DFT results

Task: estimate the PBE+D3(BJ) result for NaZn2Ge2 (sodium zinc germanide) [I4/mmm].
Answer: calculated energy band gap 0.00 eV

Task: estimate the PBE+D2 result for Nb2O3Se [P3m1] (+3% biaxial strain in the (0001) plane, other dimensions held).
Answer: electronic DOS in a window of about ±0.2 eV centered on the Fermi energy 0.998 states/eV per atom

Q: What does DFT-r2SCAN give for the Re-Ag-Ga compound Re2AgGa [P4/mmm] (at 8 GPa) (remark: doubtful)?
A: The lattice constant c is 6.624 Å.

Q: What does DFT-PBE give for BaCrSb2 [I4/mmm] (+1.5% uniaxial strain along [001], other dimensions held)?
A: The net magnetization is 0.00 μB per atom.

Task: estimate the optB86b-vdW result for the Ta-Al compound TaAl [P-6m2] (remark: without LO-TO splitting).
Answer: highest phonon wavenumber at q = 0 (without LO–TO splitting) 332 1/cm

Q: What does DFT-PBE give for Au2CoSn [P-6m2] (remark: not the ground state)?
A: The net magnetization is 0.50 μB per atom.

Q: What does DFT-PBE give for hexagonal La2O2S (-1.2% biaxial strain in the (10-10) plane)?
A: The hole eff. mass (directional harmonic avg.) is 1.600 m0, the strain energy is 3.084 meV/atom and the average in-plane stress (tensile positive) is -2.069 GPa.

Task: estimate the rev-vdW-DF2 result for MgCdO2 (magnesium cadmium oxide) [P4/nmm].
Answer: electron effective mass m* 0.22 m0